{"compound": "PtCa2SrBa", "space_group": "P4/mmm", "method": "r2SCAN meta-GGA", "shortest Ca–Pt distance [Å]": 2.90, "shortest Sr–Pt distance [Å]": 3.01, "shortest Ba–Sr distance [Å]": 4.10}
{"compound": "Nb4SbS8", "space_group": "P63/mmc", "method": "r2SCAN meta-GGA", "product of resistivity and electron mean free path along the least favourable axis [×10⁻¹⁶ Ω m²]": 438}
{"compound": "VSeS", "space_group": "R-3m", "method": "r2SCAN+rVV10", "saturation magnetisation μ_0M_s [T]": 0.21, "electron spin polarisation at ε_F [%]": 79}
{"compound": "AgSrBr2Cl", "space_group": "P21/m", "method": "r2SCAN+rVV10 shifted to the HSE06 gap", "long-wavelength index of refraction": 1.89, "ion-clamped dielectric constant": 3.56, "RI at 589 nm": 1.93, "long-wavelength birefringence": 0.035, "birefringence at a wavelength of 589 nm": 0.041, "Abbe's number": 28}
{"compound": "Ru4ZrY", "space_group": "F-43m", "method": "r2SCAN meta-GGA", "reflectance (λ = 450 nm) [%]": 73, "reflectance (λ = 550 nm) [%]": 78, "reflectance (λ = 633 nm) [%]": 74, "reflectance (λ = 650 nm) [%]": 73}
{"compound": "VCrFrF6", "space_group": "Imma", "method": "r2SCAN+U", "mean Fr Bader volume [Å3]": 40.8, "mean Cr Bader volume [Å3]": 7.6, "mean V Bader volume [Å3]": 10.0, "mean F Bader volume [Å3]": 14.3}
{"compound": "K5OBr2Cl", "space_group": "Immm", "method": "HSE06 hybrid DFT", "theoretical minimum direct band gap [eV]": 2.48, "theoretical band gap including spin-orbit coupling [eV]": 2.48}
{"compound": "BaNiCuSi", "space_group": "P63mc", "method": "r2SCAN meta-GGA", "reflectance (λ = 450 nm) [%]": 37, "reflectance (λ = 550 nm) [%]": 50, "reflectance (λ = 633 nm) [%]": 56, "reflectance (λ = 650 nm) [%]": 56}